Computed values

[ωB97M-V//ωB97X-D3(BJ)] loss of O⁻ from gaseous PdO⁻ leaving a neutral Pd atom (remark: not checked against measurements; unsure, as CCSD(T) disagrees): dissociation energy (T = 0 K) = 2.08 eV
[ωB97M(2)//PBE0-D3(BJ)] gaseous Co(hfac)2, hfac: hexafluoroacetylacetonato: energy of the doublet relative to the quartet = 10.3 kJ/mol